Crystal, System, Functional, Remark, Result
amorphous In-Ga oxide (In:Ga = 1:5), "O atom (bonded to 3 Ga at 1.84 to 1.91 Å), defect-free, quenched sample 5", HSE06 on r2SCAN geometries, such values missed their lab check; a learned potential made the glass, quadrupole coupling C_Q of ¹⁷O 3.72 MHz
amorphous InZnO_x (In/Zn = 1/5), "O atom (bonded to 1 In and 3 Zn; 3.51 Å from the defect) at interstitial H (charge -1; as a hydroxyl; nearest metals Zn at 2.5 Å, Zn at 2.6 Å, Zn at 2.6 Å, Zn at 2.7 Å and In at 2.7 Å)", r²SCAN, "such values missed their lab check; a learned potential made the glass; it may ionize in a larger cell; metals trap two of the electrons, and in HSE06 such forms are almost never as stable as charge +1; includes a lasting rearrangement of the glass", quadrupole coupling C_Q of ¹⁷O 1.81 MHz; field-gradient asymmetry η 0.76
amorphous Ga-Zn oxide (Ga:Zn = 1:1), "O atom (bonded to 2 Ga and 1 Zn; 2.53 Å from the defect) at an O vacancy (charge 0; the missing O was bonded to 1 Ga and 3 Zn; nearest metals Zn at 1.5 Å, Zn at 1.6 Å, Zn at 1.9 Å, Ga at 1.9 Å and Zn at 3.7 Å)", r²SCAN, such values missed their lab check; a learned potential made the glass, quadrupole coupling C_Q of ¹⁷O -5.16 MHz; field-gradient asymmetry η 0.73
a-InGaZnO (In:Ga:Zn = 10:1:1), "O atom (bonded to 4 In; 3.61 Å from the defect) at an O vacancy with one H 3.1 Å away (charge -1; as H on metal; the missing O was bonded to 4 In; the metals nearest to the vacant site are In at 1.7 Å, In at 1.9 Å, In at 2.2 Å, In at 3.1 Å and In at 3.7 Å)", LAK on r2SCAN geometries, "such values missed their lab check; a learned potential made the glass; it may ionize in a larger cell; metals trap two of the electrons, and in HSE06 such forms are almost never as stable as charge +1", quadrupole coupling C_Q of ¹⁷O -0.79 MHz
amorphous In-Ga oxide (In:Ga = 2:1), "O atom (neighbours Ga at 1.88 Å (which has 4 O), In at 2.09 Å (5 O), In at 2.13 Å (5 O); 2.59 Å from the defect) at an O vacancy (charge +2; the missing O was bonded to 4 In; nearest metals In at 2.1 Å, In at 2.2 Å, In at 2.4 Å, In at 2.7 Å and In at 3.2 Å)", HSE06 on r2SCAN geometries, such values missed their lab check; a learned potential made the glass, quadrupole coupling C_Q of ¹⁷O 5.22 MHz; field-gradient asymmetry η 0.20
a-InGaZnO (In:Ga:Zn = 3:1:1), "O atom (bonded to 3 In at 2.09 to 2.17 Å), quenched, defect-free, sample ID 6", r²SCAN, such values missed their lab check; a learned potential made the glass, quadrupole coupling C_Q of ¹⁷O 5.35 MHz; field-gradient asymmetry η 0.48
a-InGaZnO (In:Ga:Zn = 1:4:1), "O atom (bonded to 1 In, 1 Ga and 1 Zn; to 1 In, 2 Ga and 1 Zn without the defect; 3.40 Å from the defect) at an O vacancy holding two H (charge +2; as one H on metal and a hydroxyl; the missing O was bonded to 2 Ga and 1 Zn; nearest metals Ga at 1.9 Å, Ga at 2.2 Å, Zn at 2.6 Å, Ga at 3.0 Å and Ga at 3.6 Å)", HSE06 on r2SCAN geometries, such values missed their lab check; a learned potential made the glass, quadrupole coupling C_Q of ¹⁷O 4.43 MHz
amorphous GaZnO_x (Ga/Zn = 5/1), "O atom (bonded to 1 Ga and 2 Zn; 3.15 Å from the defect) at interstitial H (charge +1; as a hydroxyl; nearest metals Ga at 2.4 Å, Ga at 2.4 Å, Ga at 2.5 Å, Ga at 2.9 Å and Zn at 3.1 Å)", HSE06 on r2SCAN geometries, such values missed their lab check; a learned potential made the glass, quadrupole coupling C_Q of ¹⁷O 5.10 MHz